We ran SCAN on Hf₂TaB₆ in P6/mmm, No. 191 and found that its ΔHf is -0.90 eV atom⁻¹.
When Nb₂WO₈ in Cm, No. 8 is calculated with r²SCAN (remark: doubtful: it includes the strain energy of another functional's geometry), the ΔHf is -2.67 eV atom⁻¹.
We ran r2SCAN+rVV10 on Mo2VSe2Te4 in P3m1 and found that its ΔHf is -0.46 eV atom⁻¹.
We ran MS2 on Sr₂PbH₈ in C2/m, No. 12 (remark: doubtful: it includes the strain energy of another functional's geometry) and found that its ΔHf is -0.05 eV atom⁻¹.
We ran PET-OMat-S (machine-learned potential) on Ti₂MnPd₂CoAl₂ in P4̄m2, No. 115 and found that its ΔHf is -0.58 eV atom⁻¹.
When rhombohedral La₂MnNiO₆ is calculated with MS-B86bl (remark: doubtful: it includes the strain energy of another functional's geometry), the ΔHf is -2.49 eV atom⁻¹.
We ran PET-MAD-S 1.6+D3(BJ) (machine-learned potential) on LiAlSe2 in I-42d and found that its ΔHf is -1.27 eV atom⁻¹.
When SnGeO₃ in Cmcm, No. 63 is calculated with r²SCAN, the ΔHf is -1.49 eV atom⁻¹.
We ran r2SCAN+rVV10 on SbAlBr₆ in C2/m, No. 12 (remark: doubtful: it includes the strain energy of another functional's geometry) and found that its ΔHf is -1.17 eV atom⁻¹.
When La₃Sn₄Ge₂ in C2/m, No. 12 is calculated with MACE-MPA-0 (machine-learned potential), the ΔHf is -0.60 eV atom⁻¹.
We ran r²SCAN on Sn₂SiSe₃S in Cc, No. 9 and found that its ΔHf is -0.46 eV atom⁻¹.
We ran PET-OMat-S (machine-learned potential) on CrFe5Cu2 in I4/mmm and found that its ΔHf is 0.12 eV atom⁻¹.
When Al2B2N3As in Imm2 is calculated with RPA@r2SCAN, the ΔHf is -0.46 eV atom⁻¹.
We ran HSE06 on Ca₂MgAg₄Al₃ in P4̄m2, No. 115 and found that its ΔHf is -0.22 eV atom⁻¹.
We ran PET-OMat-S (machine-learned potential) on Pd₃Bi in I4/mmm, No. 139 and found that its ΔHf is -0.24 eV atom⁻¹.
We ran PET-OMat-S (machine-learned potential) on Pd₃In₂ in P3̄m1, No. 164 and found that its ΔHf is -0.38 eV atom⁻¹.
We ran r2SCAN+rVV10 on Fe₂Pt₃Pd₇ in C2/m, No. 12 and found that its ΔHf is -0.16 eV atom⁻¹.
When Ti₂AlO in P6₃/mmc, No. 194 is calculated with GAM, the ΔHf is -1.21 eV atom⁻¹.
When InS in Pm-3m is calculated with PBEsol, the ΔHf is -0.23 eV atom⁻¹. Measurements on InS (Pnnm) find a formation enthalpy of -138.1 kJ/mol (298.15 K).
When In₃Ga₄P₆As in R3m, No. 160 is calculated with vdW-DF3-opt1 (remark: doubtful: it includes the strain energy of another functional's geometry), the ΔHf is -0.27 eV atom⁻¹.
We ran PBEsol on AgAu₅P in P4/mmm, No. 123 and found that its ΔHf is 0.06 eV atom⁻¹.
We ran LDA on URhGa in P-62m (remark: doubtful: it includes the strain energy of another functional's geometry) and found that its ΔHf is -0.42 eV atom⁻¹.
When MnGe2 in C2/m is calculated with PET-OMat-S (machine-learned potential), the ΔHf is -0.04 eV atom⁻¹.
We ran SevenNet-0 (machine-learned potential) on MnAu₃In in P2₁/m, No. 11 and found that its ΔHf is -0.12 eV atom⁻¹.